Calculated properties

Task: estimate the r2SCAN meta-GGA result for a Zn atom (neighbours O at 1.90, 1.93, 2.06 and 2.33 Å; H at 1.99 Å; nearest metal Zn at 2.89 Å; 1.99 Å from the defect) at interstitial H (charge 0; as H on metal; nearest metals Zn at 1.7 Å, Zn at 2.0 Å, Zn at 2.5 Å, In at 2.6 Å and Zn at 3.0 Å) in a-In–Ga–Zn–O with cation ratio In:Ga:Zn = 5:1:6 (remark: a learned potential made the glass; the structure isn't a minimum in HSE06; this form is never the stable one in HSE06).
Answer: N$_s$↑ − N$_s$↓ in the atom's PAW sphere -0.005 electrons, p component of the local spin magnetization in the PAW sphere 0.003 electrons and d-orbital spin population in the atom's PAW sphere 0.026 electrons